We ran B3LYP on orthorhombic neodymium orthoferrite (remark: in its own antiferromagnetic order; 4f moments left out) and found that its net spin moment is 0.00 Bohr magnetons per atom.
When FeB-type lanthanum monosilicide [No. 62] is calculated with PBE+D3, the net spin moment is 0.00 Bohr magnetons per atom.
We ran revPBE+D3 on tetragonal pentavanadium trisilicide and found that its net spin moment is 0.00 Bohr magnetons per atom.
We ran LDA on pyrite-type cobalt diselenide and found that its net spin moment is 0.00 Bohr magnetons per atom.
When fluorite-type lanthanum dihydride is calculated with optB86b-vdW, the net spin moment is 0.00 Bohr magnetons per atom.
We ran r2SCAN on gamma′-Fe4N [Pm-3m] and found that its net spin moment is 2.18 Bohr magnetons per atom. As measured, Fe4N (Pm-3m) has a saturation moment per atom of 1.8 μB.
We ran LAK on YbB$_6$ (ytterbium hexaboride) [No. 221] and found that its net spin moment is 0.00 Bohr magnetons per atom.
When Ni2TiIn [Fm-3m] is calculated with vdW-DF3-opt2, the net spin moment is 0.00 Bohr magnetons per atom.
When ilmenite iron(II) titanate is calculated with revPBE, the net spin moment is 0.80 Bohr magnetons per atom.
When PrRu4P12 [Im-3] is calculated with vdW-DF-cx (remark: 4f moments left out), the net spin moment is 0.00 Bohr magnetons per atom.
When uvarovite garnet Ca$_3$Cr$_2$Si$_3$O$_{12}$ is calculated with LAK (remark: in its own antiferromagnetic order), the net spin moment is 0.00 Bohr magnetons per atom.
We ran revPBE+D3 on PrNi$_5$ [No. 191] (remark: 4f moments left out) and found that its net spin moment is 0.24 Bohr magnetons per atom.